crystal & symmetry & theory & static permittivity & measured \\
\hline
Cs2YbCl4 & I4/mmm & r2SCAN and r2SCAN+rVV10 & 7.5 & - \\
Sb$_2$TeS$_2$ & R3m & r2SCAN and r2SCAN+rVV10 & 217.0 & - \\
InVO$_4$-V & - & r2SCAN & 29.7 & - \\
open-framework Si (Si24) & Cmcm & r2SCAN & 11.5 & Si (diamond, Fd-3m): static permittivity = 12 \\
Li3VF6 & Pna21 & r2SCAN+U and HSE06 & 7.5 & - \\
Ca$_4$Bi$_2$Te & I$\bar{4}$2d & r2SCAN and r2SCAN+rVV10 & 18.2 & - \\
AgFe$_3$(SO$_4$)$_2$(OH)$_6$ & R$\bar{3}$m & r2SCAN+U and HSE06 & 10.5 & - \\
Ba$_2$MgIrO$_6$ & Fm$\bar{3}$m & r2SCAN and HSE06 & 17.9 & - \\